Computed values

MgAlB4 [Immm]; r2SCAN meta-GGA; mean atomic volume: 8.9 Å^3/atom
Mg3ZnO4 [I4/mmm]; r2SCAN meta-GGA; mean atomic volume: 9.4 Å^3/atom